Ba4Sn3GeO12 (P1) / DFT-r2SCAN / mass per unit volume 5.337 g/cm3 / mean distance to the closest neighbouring atom 2.053 Å / unit-cell edge length a 4.211 Å / b-axis lattice constant 6.203 Å / c 13.94 Å / average distance between Ge and its 4 nearest neighbours 1.791 Å
titanium rhodium nickel antimonide Ti2RhNiSb2 (No. 160), (11-20) slab, 6.3 Å film / DFT-PBEsol / γ_surf 1.50 J/m^2
zirconium titanium vanadium sulfide ZrTi2VS8 (No. 2), neutral S vacancy (site 3 of 4), 36-atom cell / DFT-HSE06 / DOS near E_F (about ±0.4 eV) 0.025 states/eV per atom / DOS spin polarization near E_F 73.69 % / net spin magnetic moment per cell 5 Bohr magnetons / largest single-site spin moment (m_max) 1.763 Bohr magnetons
SrYAuSe3 (P21/m) / DFT-HSE06 / theoretical band gap 1.20 eV
cadmium arsenide CdAs2 (No. 92), neutral As vacancy (site 1 of 2), 24-atom cell, As-rich / DFT-PBEsol / E_form 1.49 eV
Ti-Ta-Nb-Ru compound Ti2Ta2NbRu5 (No. 123) / DFT-PBEsol (remark: without LO-TO splitting) / highest phonon wavenumber at q = 0 (without LO–TO splitting) 335 cm-1
yttrium nickel indium silicide Y3NiIn3Si2 (No. 157) / DFT-r2SCAN / unit-cell edge length a 7.200 Å / c 4.225 Å
Sc5CoAg4 (P4/mmm) / DFT-PBEsol / atomic volume 18.4 Å3/atom